DFT results

Compound & Space group & Case & Theory & Remark & Result & observed \\
\hline
Al3 As3 In2 Sb2 & Cm, monoclinic & - & r²SCAN0 & doubtful: it includes the strain energy of another functional's geometry & mixing energy relative to In₅As₃Sb₂ and Al₅As₃Sb₂ in the Cm structure 10.94 meV atom⁻¹ & - \\
Ga1 Ti2 & P6₃/mmc, hexagonal & In substituting for Ga, 1 in 12 & r²SCAN+SOC & - & mean density of states in a window of roughly ±0.4 eV centred on EF 0.981 states/eV per atom & - \\
MgCu2-type ZrV₂ & - & Hf substituting for Zr, 12.5% Hf & DFT-PBE & - & mean density of states in a window of roughly ±0.4 eV centred on EF 1.707 states/eV per atom & - \\
pyrite-type germanium dioxide & - & (001) face, 7.1 Å film & DFT (LDA) & - & VBM depth below vacuum 8.14 eV & - \\
Bi1 In2 & P-6m2, hexagonal & (11-20) face, 5.4 Å film & DFT-PBE & - & WF 3.87 eV & - \\
TiNi2Al & Fm-3m & neutral Ti vacancy, 32-atom cell & DFT-PBE & - & mean density of states in a window of roughly ±0.4 eV centred on EF 0.798 states/eV per atom & - \\
Au1 La1 & Cmcm, orthorhombic & (010) face, 22.7 Å film & DFT-PBE & - & WF 1.86 eV & - \\
S2 Se2 Ta1 W1 & P-6m2, hexagonal & neutral S-on-Se antisite, 24-atom cell, from the pure elements & DFT-PBEsol & doubtful: it includes the strain energy of another functional's geometry & E_f -0.74 eV & - \\
Mg1 O2 Zn1 & R-3m, rhombohedral & neutral Zn vacancy, under -3% of biaxial strain in the (0001) plane ({111} on the underlying cubic axes), 28-atom cell & DFT-HSE06 & - & calculated largest energy gap near the Fermi level 4.559 eV; calculated E_LUMO − E_HOMO 0.000 eV; maximum site-projected spin moment 0.166 μB & Mg0.5Zn0.5O (alloy): band gap = 4.5 eV (film) \\
WSSe & R3m & sheet, 1 layer & PBE+D3(BJ) & - & cleavage energy Ecl 0.58 J/m2 & - \\
Al1 As3 Ga2 & Cm, monoclinic & S substituting for As (site 5 of 6), 4.17% S & DFT-PBE & - & calculated largest energy gap near the Fermi level 0.611 eV; calculated E_LUMO − E_HOMO 0.000 eV & - \\
lithium zinc antimonide & Pmmn, orthorhombic & Sr substituting for Li, under +0.5% of biaxial strain in the (100) plane, 1 in 8 & DFT-PBE & - & substitutional energy -0.38 eV & - \\
thallium indium disulfide-II & - & neutral In vacancy, 28-atom cell & DFT-PBEsol & - & average outward displacement of the defect's nearest neighbors 0.189 Å; maximum host-atom displacement 0.195 Å & - \\
Co2 Fe1 Pt3 & P4/mmm, tetragonal & - & MACE-MPA-0 (machine-learned potential) & - & elastic stiffness constant C44 128.1 GPa & - \\
WS2 & - & sheet & DFT (LDA) & - & EA 3.99 eV & - \\
Mo2 Se1 Te3 & P3m1, trigonal & neutral Te vacancy (site 3 of 3), 24-atom cell & DFT-r2SCAN & doubtful & total magnetic moment per cell 0.125 μB; maximum site-projected spin moment 0.048 μB & - \\
rhombohedral antimony triiodide & - & - & DFT (LDA) & - & hole effective mass (harmonic mean over directions) 1.649 m_e & - \\
As1 Ga1 In1 Sb1 & R3m, rhombohedral & C substituting for As, 1 in 7 & rev-vdW-DF2 & - & mean density of states in a window of roughly ±0.4 eV centred on EF 0.164 states/eV per atom & - \\
copper(II) selenide & P6₃/mmc, hexagonal & - & DFT (LDA) & - & mean density of states in a window of roughly ±0.2 eV centred on EF 0.637 states/eV per atom & - \\
1T-TiTe2 & P-3m1 & - & PBE+D3(BJ) & - & E_form -0.71 eV atom⁻¹ & formation enthalpy = -50.9 kcal/mol, or -0.736 eV/atom \\
C2 Si1 Ti1 & P6₃mc, hexagonal & (10-10) face, 14.0 Å film & MACE-MPA-0 (machine-learned potential) & - & surface energy 1.91 J/m2 & - \\
SnZrS2Se2 & P3m1 & Nb substituting for Sn, 1 in 4 & DFT-HSE06 & doubtful & calculated largest energy gap near the Fermi level 0.472 eV; total magnetic moment per cell 0.000 μB; maximum site-projected spin moment 0.000 μB & - \\
Al3 Co1 Ni2 & P-3m1, trigonal & - & DFT (LDA) & - & mean density of states in a window of roughly ±0.4 eV centred on EF 0.574 states/eV per atom; mixing energy relative to NiAl and CoAl in the Pm-3m structure 23.11 meV atom⁻¹ & - \\
H3 Na1 Zn1 & Pm-3m, cubic & - & PET-OMat-S (machine-learned potential) & - & polycrystalline shear modulus in the Voigt-Reuss-Hill approximation 27.29 GPa; E_VRH 69.08 GPa; elastic stiffness constant C11 77.54 GPa; elastic stiffness constant C12 34.94 GPa; elastic stiffness constant C44 32.21 GPa & - \\